First-principles data

AgLuOTe [P4bm] | HSE06 | calculated smallest direct band-gap energy E$_{g}$,dir: 1.90 eV
Fe$_{4}$KS$_{5}$ [C2/m] | r2SCAN | calculated smallest direct band-gap energy E$_{g}$,dir: 0.93 eV